First-principles data

1. MgFe3Al2Si2N8 [P-4]: DFT (r2SCAN) (remark: the magnetic order is undecided) net magnetic moment 0.25 μB per atom
2. Hg₂PoSe [Cmmm]: HSE06 with spin-orbit coupling band gap by HSE06 with spin-orbit coupling 0.13 eV, inversion energy by HSE06 (negative if inverted) -0.34 eV, topological band gap by HSE06 0.13 eV
3. CsNi₂CoO₆ [P3̄1m]: r2SCAN+U+rVV10 net magnetic moment 0.00 μB per atom
4. BiTa₃O₁₀ [Pmm2]: r2SCAN, without spin-orbit coupling, at 300 K density-of-states mass of the electrons 1.24 mₑ, density-of-states mass of the holes 3.95 mₑ
5. Ge₄SbAs₇ [Pmc2₁]: r2SCAN+rVV10 shear modulus 19 GPa, Young's modulus 45 GPa
6. Na2SrN6 [Immm]: DFT (r2SCAN) formation energy -0.24 eV per atom
7. Li₁₂Ca₂La₂Te₃ [P4/nmm]: r2SCAN, from the optical spectrum plasma energy of the free electrons 3.09 eV
8. SrPt₂Al [R3̄m]: linear response in r2SCAN electron-phonon coupling λ in r2SCAN 0.30
9. KMn7O12 [Im-3]: DFT (r2SCAN) formation energy -2.05 eV per atom
10. TaOBr₂ [Pmmn]: hybrid DFT (HSE06) computed band gap 1.79 eV
11. MgVO₂ [P4/mmm], (111) facet: r2SCAN+U (remark: may be polar) surface energy 1.46 J/m²
12. Al2SnO5 [Cm]: DFT (r2SCAN) density 4.32 g/cm³, cohesive energy 5.73 eV/atom
13. ZnTiN₂ [Pna2₁]: DFT (r2SCAN) static dielectric constant 14.8
14. ZrSnSi₂Se₆ [P312]: r2SCAN+rVV10 bulk modulus 28 GPa
15. Cu₉Be₄AuSi₄B₂S₂₀ [I4̄]: DFT (r2SCAN) bulk modulus 97 GPa
16. YBeSiN3 [Cc]: hybrid DFT (HSE06) computed band gap 2.84 eV
17. Tb₄YN₃ [R3m]: DFT (r2SCAN) (remark: 4f levels left out) computed band gap 0.00 eV
18. MgZr₂B₄C [R3̄m]: DFT (r2SCAN) resistivity at 300 K 18.1 μΩ cm
19. Ag2SiO3 [P21/c]: DFT (r2SCAN) lattice thermal conductivity in its best direction at 300 K by the Boltzmann equation in r2SCAN 1.27 W/(m K)
20. Te₂SO₇ [Pmn2₁]: r2SCAN+D4 lowest optical vibration at Γ 57 cm⁻¹, highest vibration at Γ, with the longitudinal shift 1233 cm⁻¹, static permittivity across the layers 10.95
21. PdPb2Bi2 [P4/nmm]: optB86b-vdW net magnetic moment 0.00 μB per atom
22. LiSc₂Al₅ [I4/mmm]: r2SCAN+rVV10 bulk modulus 81 GPa
23. YScTe₂SeS [P1]: DFT (r2SCAN) shear modulus 26 GPa, Young's modulus 66 GPa
24. Ba₂BiCdO₆ [Fm3̄m]: DFT (r2SCAN) net magnetic moment 0.00 μB per atom